Simulation summary

Crystal, Symmetry, System, Theory, Change in total cell magnetization due to one vacancy [μ_B]
GeNaTe₂, "P-1, no. 2", neutral Te vacancy, r2SCAN+rVV10, 0.00
YMnW₂O₈ (yttrium manganese tungsten oxide), "P2, no. 3", neutral O vacancy, r2SCAN+U, -2
PdSnSe (palladium tin selenide), "P2₁3, no. 198", neutral Se vacancy, r2SCAN+rVV10, 0.00
BiTi₈O₇ (bismuth titanium oxide), "Cmmm, no. 65", neutral O vacancy, DFT-r2SCAN, 0.31
TiNb₃O₆ (titanium niobium oxide), "R-3, no. 148", neutral O vacancy, DFT-r2SCAN, 0.00
LaCuOSe (lanthanum copper oxyselenide), "P4/nmm, no. 129", neutral La vacancy, DFT-r2SCAN, 0.00
HfZr4C5, I4/mmm, neutral C vacancy, DFT-r2SCAN, 0.00
orthorhombic germanium selenide, -, neutral Ge vacancy, r2SCAN+rVV10, 0.00
spinel manganese chromite, -, neutral Mn vacancy, r2SCAN+U, 3
GeK₃Te₃, "C2/c, no. 15", neutral Te vacancy, r2SCAN+rVV10, 0.00
InGeSe, R-3m, neutral In vacancy, DFT-r2SCAN, 0.00
ZnNi₉O₁₀ (zinc nickel oxide), "P-1, no. 2", neutral Ni vacancy, r2SCAN+U, 0.00
PbCdTe₂ (lead cadmium telluride), "R-3m, no. 166", neutral Te vacancy, r2SCAN+rVV10, 0.00
Ge₂K₂O₇Zr, "C2/c, no. 15", neutral O vacancy, DFT-r2SCAN, 0.00
Cd₂Mg₂SeTe₃, "C2, no. 5", neutral Te vacancy, DFT-r2SCAN, 0.00
Ti4InN2, Cmcm, neutral N vacancy, DFT-r2SCAN, 0.00